Computed values

MgHfRhGa in F-43m
functional: GGA-PBEsol
calculated band gap: 0.00 eV

HfVW2 in Cmmm
functional: HSEsol
calculated band gap: 0.00 eV